DFT results

According to HSE06 ΔSCF on r²SCAN+rVV10 geometries, an S atom (bonded to 2 O, and to O of the surface) of intact adsorbed SO2 on amorphous HfO2 with 6.7 OH groups/nm² (coverage 0.84 per nm²) (remark: its lab check passed, but had no case like this; one small patch, and a learned potential made the glass) has a S 2p3/2 BE (vs. E_vac of the adsorbate-free surface, one-point calibration to experiment) of 171.44 eV.
At the r²SCAN ΔSCF on r²SCAN+rVV10 geometries level, a surface S atom (bonded to H and Zn, and to Hf of the adsorbate; accepting an H bond from S, donating an H bond to S; level with the adsorbate-free surface's top heavy atom) beside reacted HfCl4 (turned into Cl4H2HfS (with H2S from the slab, on S and Zn)) on zinc-blende ZnS(110), with one H2S for each top Zn, a third of them split into SH and H (coverage 0.82 per nm²) (remark: its lab check passed, but had no case like this; the surface is metastable, as it has a lower form; other products may be lower) shows a S 2p3/2 BE (vs. E_vac of the adsorbate-free surface, one-point calibration to experiment) of 167.13 eV, a S 2p3/2 core-level shift with respect to the substrate line of 0.76 eV, an initial-state component of the S 2p3/2 binding energy shift with respect to the substrate line of 0.12 eV and a final-state relaxation term in BE(S 2p3/2) − BE(substrate S 2p3/2) of 0.64 eV.